Simulation summary

- monoclinic LiReCl6 (space group C2/m): DFT-HSE06 magnetic moment 0.2 Bohr magnetons per atom
- cubic Ca6ZrSe8 (space group Fm-3m), +1.2% (111) biaxial strain: DFT-r2SCAN E_strain 2.129 meV per atom, average of the two in-plane principal stresses (tension taken as positive) 1.027 GPa
- tetragonal MgCdS2 (space group P-4m2): DFT-PBEsol mean atomic volume 24 Å³/atom
- tetragonal BaPdZnAs2 (space group I-4m2): DFT-r2SCAN formation enthalpy -0.8 eV per atom
- orthorhombic Sc2B3N5 (space group Imm2): MACE-MPA-0 (machine-learned potential) bulk elastic modulus 233 GPa
- rhombohedral KHCl2 (space group R-3m): vdW-DF2 formation enthalpy -1.5 eV per atom
- Au2HgSiSSe3 (space group Cm): WC calculated E_g^dir 0.549 eV
- tetragonal CaBeF4 (space group I41/a): DFT-HSE06 calculated E_g^dir 10.37 eV
- tetragonal AgHg2GaS4 (space group I-42m), -1% (001) biaxial strain: HISS+SOC calculated E_g^dir 1.735 eV, E_strain 0.860 meV per atom, average of the two in-plane principal stresses (tension taken as positive) -0.604 GPa
- SnCO2Cl (space group C2/m): DFT-PBEsol (remark: doubtful) electron effective mass m* 3.48 m_e
- orthorhombic Hg2ZnSeTe2 (space group Imm2), uniaxial ε_[100] = -3.6%, ε_⊥ = 0: Stillinger-Weber (force field) lowest q = 0 optical phonon frequency ν_opt (minus sign if imaginary) 45.55 cm-1
- trigonal EuLaPd2Sb2 (space group P-3m1): DFT-PBEsol elastic modulus C13 46.88 GPa, elastic modulus C33 68.13 GPa, elastic modulus C44 35.39 GPa, largest atomic spin magnetic moment 6.704 Bohr magnetons, VRH Poisson's ratio 0.328, longitudinal wave velocity of the polycrystalline aggregate 3.655 km s⁻¹
- tetragonal Ag2LaPtGa (space group I4mm), in the unit cell of Mg2LaPtGa: DFT-PBEsol c-axis resistivity–mean free path product 21.37 10⁻¹⁶ Ω m²
- rhombohedral Al5As2Sb3 (space group R-3m), -3% (11-20) biaxial strain: DFT-HSE06 calculated energy gap 0.0 eV
- orthorhombic CaLaPdCu (space group Amm2): DFT-PBEsol VRH Poisson's ratio 0.332, longitudinal wave velocity of the polycrystalline aggregate 3.689 km s⁻¹, polycrystalline shear wave velocity 1.849 km s⁻¹, Debye temperature Θ_D from the average sound velocity 215.4 K
- cubic ScGaF6 (space group Fm-3m): DD-r2SCANH calculated energy gap 13.1 eV